{"formula": "tetragonal Pd5Pt2Cu", "sg": "I4/mmm", "xc": "r²SCAN", "permittivity at 633 nm (ε1)": -20, "permittivity at 633 nm (ε2)": 19}
{"formula": "Nb4CoSi", "sg": "P4/mcc", "xc": "r²SCAN", "permittivity at 633 nm (ε1)": 5.2, "permittivity at 633 nm (ε2)": 32}